[r2SCAN on HSE06 geometries] AlN, tantalum substituting for aluminum, charge +1, spin 1/2, about Cs symmetry, nucleus: Al with 4 N at 1.86 to 1.93 Å, 2.99 Å from the atom with the most spin, mean of 2 alike (remark: the isotropic part lacks core polarization): ²⁷Al Fermi contact coupling A_iso = 7.88 MHz, ²⁷Al anisotropic hyperfine constant b (A∥ = a + 2b) = 0.41 MHz